PuAsTe [#129] / HSE06 / calculated Eg: 0.00 eV
Cr6InSi [#200], -2% isotropic strain within the (001) plane / PBEsol / calculated Eg: 0.00 eV
alpha-WB [I41/amd], +0.5% biaxial strain in the (110) plane / PBEsol / calculated Eg: 0.00 eV; vs experimental value: unstrained WB (I41/amd): band gap = 0 eV (a metal, no gap)
Ga3Al2P2Sb3 [#119] / revPBE0 / calculated Eg: 1.59 eV
C2N2Se3 [#62], under 2 GPa / rVV10 / calculated Eg: 1.53 eV
ZrTi2SnTe8 [#3] / rev-vdW-DF2 / calculated Eg: 0.00 eV
HfSnTe4 [P-3m1] / HSE12 / calculated Eg: 0.00 eV
Fe7Pt2Co5 [P4/mmm], at 12 GPa / r2SCAN / calculated Eg: 0.00 eV
W2AlInSe8 [#8] / r2SCAN / calculated Eg: 0.00 eV
CdHg4SeTe4 [Imm2], -3% biaxial strain in the (001) plane, other dimensions held / HSE06 / calculated Eg: 0.22 eV
NaAg3HfTe4 [P-43m] / PBEsol / calculated Eg: 1.57 eV
K2SiAs2 [#72] / HSE06 / calculated Eg: 1.73 eV
Hf5W2 [R-3m] / HISS / calculated Eg: 0.00 eV
In3BN2P2 [#156], -1.2% isotropic strain within the (0001) plane / HSE06 / calculated Eg: 0.00 eV
AsTe [#225], +1% strain along the [001] axis, no transverse cell relaxation / HISS+SOC / calculated Eg: 0.00 eV
C20H18F2N2O4 [#2], under 0.5 GPa / rev-vdW-DF2 / calculated Eg: 1.21 eV
PuO [R-3m] / r2SCAN (remark: doubtful: the gap is so narrow that the bands may be crossed or inverted) / calculated Eg: 0.11 eV
MnFe2Si [Pm-3m] / PBEsol+DMFT (remark: not the ground state) / calculated Eg: 0.00 eV
C4H8N2S3 [#4], under 3 GPa / rVV10 / calculated Eg: 1.18 eV
BeCd2Se2Te [#156] / HSE06 / calculated Eg: 1.89 eV
W3MoO12 [#107], ε_[100] = +1.2%, uniaxial / vdW-DF3-opt2 / calculated Eg: 0.37 eV
C6H10N4O [#2] / DD-RSH-CAM / calculated Eg: 7.52 eV
MgMnSe2 [#123] / WC (remark: not the ground state) / calculated Eg: 0.00 eV
Ag2CdZn3Ga2S8 [P1] / HSE06 / calculated Eg: 2.70 eV